DFT results

CaIrSn (P4/nmm), (001) plane strained biaxially by -1.5% / r²SCAN (remark: without LO-TO splitting) / ω_max(Γ): 215 cm-1